compound & case & theory & remark & deformation energy of the substrate [eV] & E$_{def}$(adsorbate) [eV] & interaction term of the adsorption energy, with adsorbate and surface in their deformed geometries [eV] & non-local dispersion part of the adsorption energy [eV] \\
\hline
adsorbed Mo(C$_{6}$H$_{6}$)$_{2}$ on a dried amorphous SiO$_{2}$ surface having strained, exposed Si atoms and 1.4 free OH groups per nm² & coverage 0.69 × 10¹⁴ cm⁻², molecular state & r2SCAN+rVV10 & one small patch, and a learned potential made the glass; the surface is metastable, as it has a lower form & 1.50 & 0.53 & -2.99 & -0.61 \\